First-principles data

Within GGA-PBE, beta-zirconium monosilicide is found to have a mass per unit volume of 5.59 g cm⁻³, an E_compound − E_competing phases of -93 meV per atom, an atomization energy per atom of 6.32 eV atom⁻¹ and a Fermi-level density of states of 0.26 per eV per atom. As measured, ZrSi (FeB type, Pnma) has a density of 5.66 g/cm³.
CsBSe₃ (space group P2₁/c, monoclinic) was studied in r2SCAN+rVV10, where its mass per unit volume equals 4.48 g cm⁻³, its E_compound − E_competing phases equals -11 meV per atom and its atomization energy per atom equals 3.74 eV atom⁻¹.
Within r2SCAN meta-GGA, PbCdF₄ (lead cadmium fluoride) (space group I4₁/amd, tetragonal) is found to have a mass per unit volume of 7.29 g cm⁻³, an E_compound − E_competing phases of 19 meV per atom and an atomization energy per atom of 3.74 eV atom⁻¹.
Within r2SCAN meta-GGA, LaSiP₃ (space group P2₁, monoclinic) is found to have a mass per unit volume of 3.89 g cm⁻³, an E_compound − E_competing phases of -20 meV per atom and an atomization energy per atom of 4.62 eV atom⁻¹.
Within r2SCAN meta-GGA, U₂O₂Cl₅ (space group C2/m, monoclinic) is found to have a mass per unit volume of 4.66 g cm⁻³, an E_compound − E_competing phases of -21 meV per atom and an atomization energy per atom of 5.16 eV atom⁻¹.
KMnFeS₃ (potassium manganese iron sulfide) (space group C222₁, orthorhombic) was studied in r2SCAN meta-GGA, where its mass per unit volume equals 2.85 g cm⁻³, its E_compound − E_competing phases equals 46 meV per atom and its atomization energy per atom equals 3.96 eV atom⁻¹.
CsBe₂F₅ (cesium beryllium fluoride) (space group P321, trigonal) was studied in GGA-PBE, where its mass per unit volume equals 2.96 g cm⁻³, its E_compound − E_competing phases equals -15 meV per atom and its atomization energy per atom equals 4.95 eV atom⁻¹.
yttrium fluoroselenide (space group Pnma, orthorhombic) was studied in r2SCAN meta-GGA, where its mass per unit volume equals 4.81 g cm⁻³, its E_compound − E_competing phases equals -4 meV per atom and its atomization energy per atom equals 5.73 eV atom⁻¹.
Gd₂SiS (space group I4₁/amd, tetragonal) was studied in r2SCAN meta-GGA, where its mass per unit volume equals 6.49 g cm⁻³, its E_compound − E_competing phases equals 36 meV per atom, its atomization energy per atom equals 5.47 eV atom⁻¹ and its Fermi-level density of states equals 0.18 per eV per atom.
Within GGA-PBEsol, LaPt3Be2 (space group P6/mmm) is found to have a mass per unit volume of 13.42 g cm⁻³ and a Fermi-level density of states of 0.30 per eV per atom.
Lu2YPt2 (space group P21/m) was studied in r2SCAN meta-GGA, where its mass per unit volume equals 11.31 g cm⁻³, its atomization energy per atom equals 5.95 eV atom⁻¹ and its Fermi-level density of states equals 0.661 per eV per atom.
Within r2SCAN meta-GGA, ThPtAl intermetallic (space group P-62m, hexagonal) is found to have a mass per unit volume of 11.75 g cm⁻³, an E_compound − E_competing phases of -50 meV per atom, an atomization energy per atom of 6.23 eV atom⁻¹ and a Fermi-level density of states of 0.32 per eV per atom.
Within r2SCAN meta-GGA, ZnB₂S₄ (space group I-4, tetragonal) is found to have a mass per unit volume of 3.25 g cm⁻³, an E_compound − E_competing phases of 34 meV per atom and an atomization energy per atom of 4.27 eV atom⁻¹.
Within r2SCAN meta-GGA, potassium fluorohafnate (space group P-3m1, trigonal) is found to have a mass per unit volume of 4.38 g cm⁻³, an E_compound − E_competing phases of 25 meV per atom and an atomization energy per atom of 5.17 eV atom⁻¹. In experiments on K2HfF6 (C2/c), the density is 4.76 g/cm³.
Within GGA-PBE, IrPS (space group P2₁3, cubic) is found to have a mass per unit volume of 9.20 g cm⁻³, an E_compound − E_competing phases of 12 meV per atom and an atomization energy per atom of 5.37 eV atom⁻¹. Measurements on IrPS (pyrite type) find a density of 9.4 g/cm³ (298 K, X-ray density).
CsCu3TiS4 (space group Pma2) was studied in GGA-PBE, where its mass per unit volume equals 3.60 g cm⁻³, its E_compound − E_competing phases equals -57 meV per atom and its atomization energy per atom equals 4.08 eV atom⁻¹.
RbAu₃Te₂ (rubidium gold telluride) (space group P-3m1, trigonal) was studied in r2SCAN+rVV10, where its mass per unit volume equals 8.07 g cm⁻³, its E_compound − E_competing phases equals 60 meV per atom and its atomization energy per atom equals 3.22 eV atom⁻¹.
RbK₃S₂ (rubidium potassium sulfide) (space group P4mm, tetragonal) was studied in r2SCAN meta-GGA, where its mass per unit volume equals 2.25 g cm⁻³ and its E_compound − E_competing phases equals 52 meV per atom.
FeAl₃O₆ (iron aluminum oxide) (space group R3, rhombohedral) was studied in r2SCAN+U, where its mass per unit volume equals 4.33 g cm⁻³ and its E_compound − E_competing phases equals 29 meV per atom.
Within GGA-PBE, thortveitite-type magnesium pyroarsenate is found to have a mass per unit volume of 3.82 g cm⁻³, an E_compound − E_competing phases of 3 meV per atom and an atomization energy per atom of 4.64 eV atom⁻¹. In the lab, it shows a density of 3.982 g/cm³ (thortveitite type, directly measured density).
Within r2SCAN meta-GGA, Rb₃Np₄O₁₃ (rubidium neptunium oxide) (space group Cmcm, orthorhombic) is found to have a mass per unit volume of 7.54 g cm⁻³ and an atomization energy per atom of 5.62 eV atom⁻¹.
Li₅Fe₃O₈ (lithium iron oxide) (space group F222, orthorhombic) was studied in r2SCAN+U, where its mass per unit volume equals 3.96 g cm⁻³, its E_compound − E_competing phases equals 19 meV per atom and its Fermi-level density of states equals 0.07 per eV per atom.
MgMnCrSe₃ (magnesium manganese chromium selenide) (space group Cm, monoclinic) was studied in r2SCAN+rVV10, where its mass per unit volume equals 5.15 g cm⁻³, its E_compound − E_competing phases equals 64 meV per atom, its atomization energy per atom equals 3.84 eV atom⁻¹ and its Fermi-level density of states equals 0.04 per eV per atom.
Within r2SCAN meta-GGA, Rb₂CuFeS₄ (rubidium copper iron sulfide) (space group Fddd, orthorhombic) is found to have a mass per unit volume of 3.35 g cm⁻³, an E_compound − E_competing phases of 83 meV per atom, an atomization energy per atom of 3.56 eV atom⁻¹ and a Fermi-level density of states of 0.33 per eV per atom.